DFT results

| crystal | space group | system | theory | result | measured |
|---|---|---|---|---|---|
| monoclinic Al2Si2O7 | C2/c | - | r²SCAN | shear modulus 88.1 GPa; tensile modulus 220 GPa; Poisson's ratio 0.25; ρ_calc 3.19 g/cm^3; modulus of hydrostatic compression 138 GPa; universal anisotropy factor AU 0.50 | Al2Si2O7 (metakaolinite): density = 2.6 g/cm³ (298 K) |
| triclinic MgV5O10 | P1 | - | HSE06 | max abs(m) in V atomic spheres 1.50 μ_B | - |
| Sc3Al5O12 | Ia-3d | - | r²SCAN | band-gap shift per unit pressure 12.0 meV/GPa; theoretical slope of Eg versus the natural logarithm of volume -2.33 eV; modulus of hydrostatic compression 194 GPa | - |
| monoclinic diindium trioxide | C2/m | - | r²SCAN | hole effective mass along a direction 4° from [10−1] 3.2 m_0; hole effective mass along a direction 28° from [101] 6.0 m_0; mh* along b 7.3 m_0 | - |
| monoclinic Fe5Al | C2/m | - | r²SCAN | heat of formation -0.14 eV/atom | - |
| monoclinic NiRu3As4 | Pm | - | r²SCAN | L* value 75; a* (CIELAB colour) 0.00; CIELAB b* 1; C* 1 | - |
| monoclinic TiNb | P21/m | - | r²SCAN | Bader partial charge averaged over Ti sites 0.52 e; Bader partial charge averaged over Nb sites -0.52 e | - |
| tetragonal Zr3MnIr2 | P4/mmm | Mössbauer hyperfine parameters of 193Ir | r²SCAN | Ir isomer shift δ (vs. Ir metal) 1.65 mm/s | - |
| orthorhombic Sc7Pd2Se2 | Imm2 | - | r²SCAN | shear modulus 38.9 GPa; tensile modulus 101 GPa; Poisson's ratio 0.30; ρ_calc 5.00 g/cm^3; modulus of hydrostatic compression 84.4 GPa; universal anisotropy factor AU 0.27 | - |
| hexagonal Y3N2S | P63/mmc | - | r²SCAN | dip position in the reflection spectrum 480 nm; dip reflectance 8 % | - |
| Ag3Bi4O12 | Im-3 | - | r²SCAN | Ag–O nearest-neighbor distance 2.04 Å; Bi–O nearest-neighbor distance 2.23 Å | - |
| rhombohedral HfTi2C | R-3m | - | r²SCAN | Hf 5d orbital occupancy per atom 3.1; occupied Hf 5d band centre relative to EF -1.30 eV; Ti 3d orbital occupancy per atom 2.8; occupied Ti 3d band centre relative to EF -2.02 eV; C 2p orbital occupancy per atom 3.4; occupied C 2p band centre relative to EF -3.38 eV | - |
| monoclinic Ca2SnO2S2 | C2/m | - | r²SCAN | electron mass parallel to the b-axis 0.80 m_0; electron mass parallel to the c-axis 2.2 m_0; electron effective mass perpendicular to the bc plane 4.1 m_0 | - |
| hexagonal Y4MnOS6 | P63mc | - | r2SCAN shifted to the HSE06 gap | ordinary index no at 589 nm (E ⊥ c) 2.60; refractive index n in the crystallographic c direction at λ = 589 nm 2.66 | - |
| orthorhombic La12Ga9Ge11 | Amm2 | - | r²SCAN | La 5d orbital occupancy per atom 2.2; occupied La 5d band centre relative to EF -2.16 eV; La 4f orbital occupancy per atom 0.2; occupied La 4f band centre relative to EF -1.49 eV; Ga 4s orbital occupancy per atom 1.1; occupied Ga 4s band centre relative to EF -5.86 eV | - |
| Zr10MnSb5 | I422 | - | r²SCAN | largest sphere-integrated spin magnetisation 3.62 μ_B | - |